First-principles data

LAK on r2SCAN geometries predicts that an O atom (bonded to 1 In, 1 Ga and 3 Zn at 1.95 to 2.64 Å) in a-InGaZnO4 (pristine structure from quench run 6) (remark: such values missed their lab check; a learned potential made the glass) has a ¹⁷O quadrupolar coupling constant C_Q of -2.68 MHz.